Simulation summary

trisilylamine adsorbed on bare NiAl(110) (coverage 1.08 per nm², reacted: split into Si3NH7 (on Al and Ni) and 2 × H (on Ni), 2 Si-H bonds opened) was studied in r2SCAN+rVV10 (remark: this method missed its lab check; other products may be lower), where its reactive adsorption energy relative to the gas-phase molecule (negative = exothermic) equals -2.62 eV.
gaseous ZnEt(SH)⁻ (doublet, anion of: ethyl(sulfanyl)zinc) was studied in ωB97X-D3(BJ), where its Hirshfeld partial charge on zinc equals -0.06 e, its Hirshfeld (stockholder) charge of the coordinated ethyl group equals -0.44 e, its Hirshfeld charge q(SH) equals -0.49 e, its net Hirshfeld spin population at the Zn site equals 0.74, its Hirshfeld spin population summed over the atoms of the ethyl ligand equals 0.15 and its Hirshfeld spin population on the sulfanyl ligand equals 0.10.
the gas-phase reaction ReCp(CO)2(NMe3) → ReCp(CO)2 + NMe3 was studied in ωB97M-V//PBE0-D3(BJ) (remark: not checked against measurements), where its BDE_298 equals 176.3 kJ/mol, its Gibbs free energy change of the reaction at 298 K and 1 bar equals 121 kJ/mol, its Gibbs free energy change of the reaction at 500 K and 1 bar equals 82 kJ/mol and its Gibbs free energy change of the reaction at 700 K and 1 bar equals 44 kJ/mol.
Within r2SCAN with half a core hole, an O atom (neighbours Ga at 1.86 Å (which has 4 O), Ga at 1.87 Å (4 O), Ga at 2.05 Å (5 O), Zn at 2.17 Å (4 O)) in InGaZnO4 with an amorphous structure (undefected host, quenched structure no. 7, broadening width 1 eV, energies corrected to reproduce the experimental peak in ZnO) (remark: not checked against measurements; a learned potential made the glass) is found to have an O K-edge absorption cross section at the 1st of 2 peaks of 1.20 Mb and a X-ray absorption cross-section σ at the 2nd of 2 O K-edge peaks of 1.13 Mb.
Within PBEsol on rescaled r2SCAN geometries, an unsupported nanowire of diameter 0.43 nm with its axis along [010], made of NiSi (space group Pnma) (4 atoms/cell, cell formula Ni2Si2) (remark: this method missed its lab check on elements' work functions; counted from a Fermi level inside its gap) is found to have a work function Φ of 4.72 eV.
vacancy-compensated Ca-doped Pca2₁ ZrO2, Ca on 3.12% of cation sites and vacancies on 1.56% of O sites (+2% biaxially strained (001) film, disorder represented by a single Zr31CaO63 SQS, concerted polarization flip, polar and spacer layers exchanging roles) was studied in r2SCAN+rVV10, where its average anion displacement relative to the cations equals 0.492 angstrom and its effective charge per anion over the polarization reversal path equals -1.89 e.
An ordered monolayer of the thiol C12H10S (R-SH → RS* + ½ H2, R = biphenyl-4-yl) on clean W(110) (coverage 4.72 molecules nm⁻², 2 per surface cell) was studied in optB88-vdW on rev-vdW-DF2 geometries (remark: not checked against measurements; noisy by about 0.05 eV), where its bare-substrate work function equals 5.06 eV.
Within r2SCAN+rVV10//rev-vdW-DF2, solid Zn2(C5Me5)2 (molecular crystal, space group P-1, Z = 2 in the primitive cell) (remark: the same calculation in rev-vdW-DF2 missed its lab check on differences between like compounds; melting and decomposition are ignored; a very soft mode may overstate the entropy and pressure) is found to have a log10 of the vapor pressure in Pa at 25 °C of -5.8, a log10 of the vapor pressure in Pa at 100 °C of -1.0, a log10 of the vapor pressure in Pa at 150 °C of 1.3, a log10 of the vapor pressure in Pa at 200 °C of 3.0 and a T_sub at a vapor pressure of 1 Torr of 446 K.